Compound & Space group & Case & Theory & Quadrupole coupling eQVzz/h of ²⁷Al [MHz] & Net spin on the atom (in its Voronoi cell) [electrons] \\
\hline
theta-Al2O3 & C2/m & N on O's site, charge +2, spin 1/2, on the O site with 3 Al at a mean 1.83 Å, about C1 symmetry, nucleus: Al with 4 O at 1.72 to 1.85 Å, 2.7 Å from the atom with the most spin & r2SCAN on HSE06 geometries & 13.0 & 0.001 \\